DFT results

Within r²SCAN, a Zn atom (bonded to 4 O; 2.39 Å from the defect) at an O vacancy (charge +2; the missing O was bonded to 1 In, 1 Ga and 1 Zn; nearest metals Ga at 1.7 Å, Zn at 2.4 Å, In at 2.9 Å, Zn at 3.1 Å and In at 3.6 Å) in amorphous InGaZnO4 (cooled at 270 K/ps) (remark: such values missed their lab check; a learned potential made the glass; the structure isn't a minimum in HSE06) is found to have a ⁶⁷Zn NMR quadrupolar coupling parameter C_Q of 23.6 MHz and an EFG asymmetry parameter η of 0.58.